{"compound": "gaseous MnMe(CO)4", "system": "name: tetracarbonyl(methyl)manganese", "method": "binary-encounter-Bethe (BEB) theory on Hartree-Fock orbitals with an ωB97M-V threshold", "remark": "not checked against measurements", "Maxwell-averaged electron ionisation rate coefficient ⟨σv⟩ at Te = 2 eV [m³/s]": 3.2e-16}
{"compound": "second transition state in the aqueous cleavage of the Ge-Si bond of Ge(SiH3)2(OH)-SiH3 (a cluster model of SiGe) by F⁻ with NH4⁺", "system": "3 further explicit waters, etchant at 1 mol/L, its parts already together, direct path with no adduct; at this point: H transfer", "method": "ωB97M-V/SMD//B3LYP-D4", "IAO net charge q(Ge) of the central atom [e]": 0.86, "leaving Si atom charge (IAO) [e]": -0.03}
{"compound": "zinc-blende aluminum phosphide", "system": "Te atom occupying a P lattice site (Te_P)", "method": "DD-RSH-CAM + a hydrogenic model with r2SCAN's band mass", "remark": "this method missed its lab check", "(+/0) donor level above the valence band [eV]": 2.44, "(+/0) donor level below the conduction band [eV]": 0.05}
{"compound": "beta-silicon carbide", "system": "Mn atom occupying a Si lattice site (Mn_Si), 3C polytype, charge 0, spin 3/2, about Cs symmetry, nucleus: Si with 4 C at 1.88 to 1.89 Å, 3.09 Å from the atom with the most spin, mean of 2 alike, the higher in isotropic coupling's size of 2 such", "method": "DD-PBE0 on HSE06 geometries", "Voronoi atomic spin population ρ [electrons]": 0.012}